Simulation summary

TaOCl₂Br (C2/m), sulfur replacing chlorine (S_Cl) (2-fold site), 1 in 12 | rVV10 | substitution energy E_sub 2.26 eV
TiMoS₂Te₂ (P6̄m2), antimony replacing molybdenum (Sb_Mo), 1 in 4 | r2SCAN+rVV10 | substitution energy E_sub 3.03 eV
wurtzite CdSe (P63mc), Si substituting for Se, 1 in 18 | GGA-PBEsol | substitution energy E_sub 3.81 eV
L12 FePd₃, cadmium replacing iron (Cd_Fe), 1 in 8 | r²SCAN | substitution energy E_sub -0.52 eV
CaLa₂Se₄ (I4̄2d), chlorine replacing selenium (Cl_Se), 1 in 16 | LDA | substitution energy E_sub -0.11 eV
L12 TiPt₃, lithium replacing platinum (Li_Pt), 1 in 24 | MS-PBEl | substitution energy E_sub 0.62 eV
WRh₃ (P6₃/mmc), zinc replacing rhodium (Zn_Rh), 1 in 18 | GGA-PBEsol | substitution energy E_sub 0.61 eV
Sc3InS6 (R3), As substituting for S (site 2 of 2), 1 in 24 | r2SCAN+D3(BJ) (remark: doubtful: it includes the strain energy of another functional's geometry) | substitution energy E_sub 2.82 eV